First-principles data

Sc3Cu2Au (P4/mmm, no. 123); DFT (r2SCAN); mean Bader charge (Sc): 1.55 e; mean Bader charge (Cu): -1.47 e; mean Bader charge (Au): -1.69 e
ErNi4Au (F-43m, no. 216); DFT (r2SCAN); mean Bader charge (Er): 1.61 e; mean Bader charge (Ni): -0.23 e; mean Bader charge (Au): -0.70 e
Sc5RhPd2 (Pbam, no. 55); DFT (r2SCAN); mean Bader charge (Sc): 1.43 e; mean Bader charge (Rh): -2.76 e; mean Bader charge (Pd): -2.20 e
Sr3Rh2O7 (Ccce); DFT (r2SCAN); mean Bader charge (Sr): 1.61 e; mean Bader charge (Rh): 1.60 e; mean Bader charge (O): -1.15 e
C12H18N4O2 (C2/c, no. 15); r2SCAN+rVV10; mean Bader charge (C): 0.46 e; mean Bader charge (H): 0.11 e; mean Bader charge (O): -1.21 e; mean Bader charge (N): -1.29 e
Sr11P10 (Immm, no. 71); r2SCAN+rVV10; mean Bader charge (Sr): 1.38 e; mean Bader charge (P): -1.52 e
Y3Fe6CoNi2 (R-3m); DFT (r2SCAN); mean Bader charge (Y): 1.51 e; mean Bader charge (Fe): -0.37 e; mean Bader charge (Co): -0.93 e; mean Bader charge (Ni): -0.70 e
SrCu5As3 (Cmcm); DFT (r2SCAN); mean Bader charge (Sr): 1.44 e; mean Bader charge (Cu): 0.18 e; mean Bader charge (As): -0.77 e
Dy2SnS5 (Pbam, no. 55); DFT (r2SCAN); mean Bader charge (Dy): 1.97 e; mean Bader charge (Sn): 1.71 e; mean Bader charge (S): -1.13 e
C11H13N3O3 (P-1); r2SCAN+rVV10; mean Bader charge (C): 0.25 e; mean Bader charge (H): 0.20 e; mean Bader charge (O): -1.25 e; mean Bader charge (N): -0.53 e
ordered Rb0.5K1.5CdPb (Pm, no. 6); DFT (r2SCAN); mean Bader charge (Rb): 0.69 e; mean Bader charge (K): 0.73 e; mean Bader charge (Cd): -0.28 e; mean Bader charge (Pb): -1.15 e
RbK2AlF6 (P21/c, no. 14); DFT (r2SCAN); mean Bader charge (Rb): 0.91 e; mean Bader charge (K): 0.90 e; mean Bader charge (Al): 2.64 e; mean Bader charge (F): -0.89 e
Cs2Mg3I8 (C2/m); r2SCAN+rVV10; mean Bader charge (Cs): 0.83 e; mean Bader charge (Mg): 1.68 e; mean Bader charge (I): -0.84 e
Sr2Au3AlSn4 (P-4m2, no. 115); DFT (r2SCAN); mean Bader charge (Sr): 1.44 e; mean Bader charge (Au): -1.11 e; mean Bader charge (Al): 1.06 e; mean Bader charge (Sn): -0.15 e
Cu(NH3)Cl (I213, no. 199); r2SCAN+rVV10; mean Bader charge (Cu): 0.52 e; mean Bader charge (N): -1.17 e; mean Bader charge (H): 0.44 e; mean Bader charge (Cl): -0.66 e
Sc3Te (Cmcm, no. 63); DFT (r2SCAN); mean Bader charge (Sc): 0.70 e; mean Bader charge (Te): -2.10 e